Relaxed structures from a DFT study of a Ge vacancy near the interface of HfO2 on Ge(001)

They can include metastable forms and reference structures, such as a clean host or a free molecule. Learned potentials proposed many of the starting structures, and made any amorphous part.

A periodic cell (Ge175H8Hf74O172, charge -2), relaxed in HSE06:
429
Lattice="11.3521 11.3521 0 -11.3521 11.3521 0 -0.0988 -0.4446 27.7928" pbc="T T T"
Ge -0.265 20.153 0.436
Ge 0.38 2.464 0.506
Ge -5.497 7.957 0.518
Ge 5.885 7.961 0.483
Ge -0.23 8.725 0.501
Ge 0.336 13.756 0.496
Ge -3.167 16.901 0.495
Ge -3.221 5.518 0.56
Ge -8.683 11.425 0.621
Ge 2.64 11.381 0.629
Ge 3.288 16.339 0.616
Ge 3.316 5.006 0.684
Ge -2.52 11.233 0.708
Ge 8.786 11.287 0.684
Ge -6.228 14.605 0.653
Ge 5.105 14.586 0.659
Ge -1.525 6.997 1.709
Ge -4.252 9.769 1.737
Ge 7.096 9.786 1.73
Ge -1.509 18.393 1.674
Ge 4.247 6.901 1.95
Ge -7.124 12.74 1.937
Ge 4.204 12.715 1.928
Ge 1.463 15.424 1.926
Ge 4.196 18.231 1.935
Ge 1.495 4.08 1.984
Ge 1.322 9.875 2.014
Ge -4.379 15.463 2.016
Ge 1.298 21.27 1.968
Ge -1.247 1.384 2.068
Ge -1.251 12.713 2.104
Ge 6.923 15.44 2.064
Ge -0.037 5.595 3.187
Ge -5.661 11.235 3.207
Ge 5.682 11.23 3.211
Ge -0.042 16.96 3.152
Ge -2.846 8.404 3.274
Ge 2.816 8.399 3.294
Ge -2.844 19.766 3.261
Ge 2.781 19.768 3.257
Ge 2.791 14.024 3.447
Ge -2.841 14.102 3.358
Ge 8.515 14.098 3.362
Ge -11.321 11.269 3.534
Ge -8.531 14.024 3.477
Ge -5.67 16.953 3.462
Ge 5.635 16.953 3.471
Ge 0.039 11.245 3.554
Ge -1.419 4.221 4.724
Ge 1.386 6.972 4.687
Ge -7.096 9.836 4.668
Ge 4.268 9.841 4.697
Ge -4.244 12.612 4.71
Ge 7.102 12.611 4.708
Ge -1.408 15.581 4.708
Ge 1.378 18.325 4.671
Ge -4.249 7.039 4.778
Ge -1.457 9.786 4.791
Ge -7.102 15.498 4.814
Ge 4.224 15.482 4.809
Ge -4.235 18.405 4.787
Ge -1.461 21.159 4.776
Ge -9.907 12.67 4.93
Ge 1.45 12.666 4.929
Ge -0.005 19.737 6.149
Ge -0.001 2.812 6.208
Ge -2.804 5.636 6.184
Ge 2.815 5.591 6.154
Ge 0.009 8.38 6.165
Ge -5.673 8.473 6.153
Ge 5.67 8.452 6.182
Ge -8.445 11.223 6.224
Ge -2.848 11.246 6.179
Ge 2.897 11.214 6.238
Ge 8.501 11.25 6.184
Ge -5.643 14.059 6.154
Ge 5.702 14.06 6.154
Ge -0.015 14.152 6.198
Ge 2.81 16.944 6.151
Ge -2.815 16.97 6.182
Ge -4.239 4.174 7.544
Ge -7.103 7.029 7.538
Ge -1.433 1.358 7.577
Ge 1.422 4.231 7.631
Ge -1.382 7.005 7.644
Ge 4.202 7.04 7.575
Ge -9.926 9.799 7.575
Ge -4.224 9.828 7.609
Ge 1.431 9.796 7.597
Ge 7.099 9.86 7.615
Ge -7.021 12.664 7.629
Ge -1.407 12.673 7.582
Ge 4.322 12.665 7.627
Ge -4.239 15.508 7.569
Ge 1.45 15.538 7.612
Ge -1.399 18.364 7.633
Ge -5.651 5.631 8.948
Ge 5.636 5.579 8.945
Ge 0.002 -0.095 8.964
Ge -2.799 2.823 9.002
Ge 2.885 2.778 8.984
Ge -8.495 8.421 9.01
Ge 8.533 8.462 9.047
Ge -0.058 11.172 9
Ge -5.591 11.254 9.039
Ge -2.814 14.107 8.992
Ge 2.878 14.091 9.028
Ge 0.052 16.959 9.027
Ge 0.115 5.696 9.097
Ge 2.738 8.326 9.073
Ge -2.712 8.533 9.056
Ge 5.715 11.25 9.069
Ge 1.436 1.335 10.333
Ge -4.175 7.036 10.328
Ge 1.423 12.597 10.342
Ge -1.351 4.244 10.409
Ge 7.048 7.008 10.361
Ge -7.058 9.838 10.403
Ge 4.184 9.833 10.364
Ge 7.155 12.743 10.404
Ge -1.333 15.494 10.389
Ge 4.294 15.595 10.406
Ge 4.258 4.209 10.468
Ge 9.967 9.894 10.497
Ge -4.127 12.637 10.452
Ge 1.436 18.399 10.467
Ge 1.12 7.319 10.731
Ge -1.078 9.595 10.662
Ge -2.765 16.999 11.685
Ge 0.04 2.717 11.777
Ge 2.653 5.599 11.776
Ge -2.655 5.805 11.818
Ge -5.599 8.42 11.77
Ge 5.602 8.424 11.783
Ge 2.802 11.213 11.837
Ge -8.498 11.301 11.753
Ge -2.593 11.264 11.834
Ge 0.08 14.019 11.793
Ge -5.604 14.065 11.768
Ge 5.781 14.209 11.79
Ge 8.581 11.404 11.9
Ge 2.822 16.956 11.875
Ge 0.083 19.856 11.95
Ge 4.175 12.835 12.992
Ge -3.881 15.287 13.037
Ge -3.962 4.167 13.103
Ge -4.159 9.912 13.13
Ge 6.967 10.001 13.081
Ge 4.274 6.801 13.171
Ge -7.064 7.025 13.216
Ge -1.051 7.289 13.182
Ge -7.112 12.724 13.175
Ge 1.378 15.499 13.239
Ge -1.392 18.37 13.248
Ge 1.325 4.157 13.272
Ge -1.288 1.417 13.402
Ge -9.815 9.981 13.358
Ge -1.111 12.576 13.421
Ge 2.364 9.783 13.931
Ge -5.226 16.868 14.158
Ge -5.369 5.678 14.299
Ge 8.243 8.425 14.375
Ge -5.757 11.177 14.447
Ge 5.354 11.302 14.383
Ge -0.537 5.22 14.463
O 6.956 7.132 14.525
Ge -0.478 16.465 14.456
Ge 2.699 2.625 14.633
Ge -2.178 3.361 14.62
Ge -2.976 8.304 14.559
Ge -8.055 8.802 14.6
Ge 2.732 13.973 14.624
Ge -2.079 14.557 14.572
O -4.495 7.243 14.741
Ge 0.337 0.221 14.894
Ge 0.658 11.419 14.914
O 3.986 10.312 15.06
O -6.891 10.04 15.274
Ge 3.721 7.374 15.482
O 1.608 1.417 15.581
H -5.023 11.914 15.597
H 6.155 11.914 15.558
O 1.676 12.841 15.662
O 3.9 14.601 15.704
H 0.026 5.36 15.877
O -7.639 14.6 15.894
O -5.275 16.554 15.931
H -0.002 16.807 15.855
O -5.399 5.242 16.036
O 8.011 8.824 16.11
O -8.645 8.474 16.183
O -2.635 3.051 16.32
O -3.259 8.835 16.296
O -0.277 10.814 16.269
O 10.868 10.96 16.315
O -2.631 14.446 16.274
O 3.141 17.122 16.283
O 3.167 5.918 16.391
O 2.562 8.405 16.362
O 5.021 8.092 16.491
O -2.747 17.393 16.625
O -2.843 5.966 16.744
Hf 6.817 7.106 16.67
Hf -4.68 7.146 16.847
O -0.127 7.912 17.09
O -6.288 8.092 17.235
O 0.29 19.376 17.236
Hf 4.001 9.919 17.312
O 4.191 12.005 17.332
Hf 4.111 15.799 17.347
O -7.1 11.939 17.408
Hf -3.83 15.541 17.436
Hf 2.072 18.326 17.447
Hf -3.84 4.198 17.468
O -9.313 10.603 17.469
O 8.054 11.899 17.545
O 5.814 14.386 17.481
Hf 4.049 4.343 17.579
Hf 1.639 6.925 17.581
O 2.056 10.598 17.584
O -3.318 11.984 17.606
O -5.57 14.423 17.574
Hf -7.357 9.711 17.682
O 6.008 10.315 17.759
Hf -8.997 12.553 17.793
O 0.43 17.032 17.848
Hf 6.118 12.459 17.912
Hf 2.294 12.604 17.898
O 2.374 14.635 17.899
O 2.228 3.273 17.979
O 0.169 5.612 18.02
Hf 0.197 9.757 17.979
Hf -5.234 12.452 18.025
Hf 0.131 21.26 17.994
Hf -3.251 9.903 18.109
Hf 8.068 9.86 18.057
O -5.214 10.339 18.12
Hf -1.329 18.088 18.061
O 5.74 5.686 18.273
Hf -1.587 6.733 18.289
O -5.491 5.643 18.374
O 7.295 7.894 18.43
O -1.653 20.027 18.372
O 0.407 1.123 18.616
Hf -1.721 1.564 18.597
O -3.67 7.749 18.574
Hf -1.659 12.983 18.628
O -1.47 10.901 18.665
O 0.422 12.7 18.656
O -8.69 8.339 18.812
O 2.901 16.923 18.833
O 2.734 5.611 18.851
O -0.874 14.97 18.931
O -3.068 16.779 18.873
O -0.921 3.45 18.975
O -3.053 5.265 19.002
O 1.652 8.263 19.004
O 7.99 14.11 19.025
O -3.281 14.244 19.017
O -1.392 8.622 19.122
O 9.776 10.895 19.06
Hf 1.05 15.577 19.114
Hf 0.915 4.143 19.248
O 3.929 9.759 19.405
O -7.201 10.093 19.722
Hf 6.682 6.537 19.825
O 5.608 12.242 19.803
O -8.53 12.475 19.809
O -7.174 15.087 19.85
O -10.452 10.142 19.873
O 2.781 12.407 19.897
Hf -4.581 6.472 19.951
O 7.507 10.247 20.011
O 0.565 10.338 20.031
O -5.555 12.356 19.962
O 4.252 15.054 19.994
O -1.119 17.732 20.042
O -1.184 6.05 20.241
O -3.48 10.235 20.163
Hf -2.244 15.631 20.391
Hf -2.309 4.049 20.493
O 5.862 8.202 20.531
O -5.344 8.207 20.59
Hf 5.561 10.255 20.613
Hf 0.893 0.753 20.687
O -1.456 1.505 20.687
Hf -8.757 9.14 20.716
Hf 2.353 9.146 20.712
Hf -1.552 9.971 20.729
O -1.323 12.794 20.659
O 1.202 14.302 20.738
O 1.151 2.79 20.82
Hf 3.338 5.44 20.829
Hf -5.464 10.302 20.816
Hf 3.414 16.771 20.819
Hf 0.872 12.292 20.896
Hf -6.974 13.425 20.944
O 1.293 16.816 20.854
O 1.218 5.334 20.959
Hf 4.384 13.393 20.979
Hf 9.197 10.564 21.103
O -3.554 16.961 21.239
O 3.254 7.372 21.303
O -3.548 5.457 21.355
O 5.303 5.813 21.412
O 3.363 18.701 21.364
O -5.998 5.785 21.483
O -1.923 8.367 21.908
O -0.872 15.842 21.855
Hf -0.364 18.05 21.882
O -2.026 20.083 21.867
O -0.943 3.978 22.01
Hf -0.456 6.637 21.989
O 0.774 8.291 21.999
O 4.056 9.592 21.98
O -9.354 10.859 22.015
O -3.208 14.56 21.962
O 0.853 19.688 22.021
O -3.367 3.085 22.081
O -7.176 9.559 22.132
O 1.877 10.834 22.076
O 10.884 11.165 22.187
O -0.649 10.956 22.303
O 5.287 11.708 22.264
Hf -6.226 7.763 22.435
Hf 5.064 7.781 22.386
O -6.002 11.723 22.369
O 8.197 11.653 22.445
O 3.038 4.406 22.524
O -8.187 13.142 22.519
O 3.071 13.122 22.479
O -6.008 14.523 22.528
Hf 0.951 15.321 22.506
O 2.979 15.787 22.544
Hf 1.014 3.852 22.605
O -3.284 11.705 22.568
O 5.252 14.469 22.633
O 6.617 9.311 22.711
Hf -1.948 13.082 22.686
Hf -4.595 15.944 22.655
Hf -1.772 1.979 22.821
Hf -4.661 4.522 22.771
O -4.637 9.29 22.784
O 0.255 13.315 22.993
O 6.695 6.789 23.305
O -1.813 17.899 23.335
Hf 0.576 21.187 23.347
O 0.278 2.058 23.414
O -4.642 6.736 23.396
Hf 0.552 9.745 23.432
Hf -7.778 11.248 23.37
Hf 3.499 11.248 23.366
O 0.695 5.715 23.493
O -1.859 6.374 23.456
O 0.757 17.186 23.454
Hf 8.306 8.239 23.606
Hf -3.021 8.162 23.692
Hf 6.652 11.16 23.829
Hf -4.644 11.172 23.958
Hf -7.522 14.597 23.998
Hf 3.69 14.594 23.999
O 2.43 9.685 24.212
O 4.549 7.498 24.319
O -8.969 9.794 24.28
O -6.805 7.502 24.355
O -1.041 8.93 24.448
O -1.779 14.747 24.41
O -1.059 20.425 24.361
O -1.961 3.386 24.477
O 1.834 3.668 24.647
O 9.353 12.311 24.648
O 1.608 14.984 24.559
O -4.011 16.056 24.558
O -4.126 4.631 24.721
O -6.445 10.464 24.739
O 4.887 10.489 24.666
O -1.665 12.309 24.678
O 4.814 4.746 24.861
O -3.333 9.903 24.925
O 7.941 9.919 24.86
O 2.793 12.707 24.86
O -8.278 12.754 24.941
O 6.747 12.914 24.903
O 4.69 16.101 24.852
O -4.309 12.913 24.999
Hf 0.783 13.045 25
Hf -2.062 16.767 24.989
O 0.385 11.034 25.096
O -11.056 11.178 25.081
Hf -2.133 5.356 25.156
Hf 1.083 1.693 25.255
Hf -5.372 6.297 25.317
Hf 6.051 6.326 25.253
Hf 1.398 17.07 25.409
O -3.275 18.405 25.418
Hf 1.388 5.668 25.463
O -3.316 7.028 25.504
Hf -7.756 8.848 25.608
Hf 3.589 8.807 25.606
Hf -1.551 10.507 25.63
Hf 9.736 10.58 25.571
O 2.139 7.453 25.751
Hf 8.309 13.642 25.787
Hf -2.706 13.654 25.836
O 2.145 18.835 25.781
O -0.426 5.674 26.133
O -0.413 17.084 26.07
O 5.214 7.818 26.646
O -0.38 13.646 26.649
O -0.244 2.409 26.663
O -6.17 7.811 26.684
O 2.495 16.156 26.849
O 2.487 4.87 26.945
O -2.746 15.511 26.882
H 0.336 19.338 26.932
O -2.811 4.091 26.967
H 0.386 7.904 27.008
O -2.68 11.802 27.029
O 8.536 11.873 27.022
H -5.873 13.768 27.031
H 5.5 13.755 27.043
O 3.275 9.934 27.223
O -8.045 9.946 27.252
O -4.692 6.048 27.633
O -1.427 9.645 27.614
O 9.871 9.72 27.561
O 1.448 12.148 27.65
O -9.819 12.233 27.581
O -4.642 17.427 27.582
